Simulation summary

At the PBEsol level, orthorhombic ordered In₀.₈Al₀.₂P₀.₈As₀.₂ in No. 44 (+3% (010) biaxial strain, out-of-plane dimension fixed) shows a lowest ω_opt(Γ) (< 0 if imaginary) of 50.25 cm-1.